DFT results

Compound, System, Theory, Remark, Impurity scattering potential for electrons (rms matrix element times cell volume) at q = 0.86 Å⁻¹ and 1.91 eV from the conduction band edge [eV Å³]
W_Ga-doped α-Ga₂O₃ (R-3c) at 6.25% Ga-site occupancy (2.6×10^21 cm^-3), "neutral dopants in a periodic supercell, undoped r2SCAN lattice parameters, without SOC", HSE06 on r2SCAN geometries, not checked against measurements, 11